Q: What does RPBE + dilute-defect thermodynamics give for orthorhombic titanium disilicide [Cmcm] (0.2 atomic percent excess titanium) (remark: the same calculation in r2SCAN missed its lab check on diffusion in compounds; a lower path may exist)?
A: The apparent activation energy of b-axis diffusion at 300 °C, Ti vacancy mechanism, formation plus migration is 8.46 eV, the effective Ea of diffusion by the divacancy mechanism at 300 °C, b direction, sum of formation and migration energies is 5.38 eV and the apparent activation energy for b-axis diffusion at 300 °C, Ti interstitial mechanism, formation plus migration is 6.31 eV.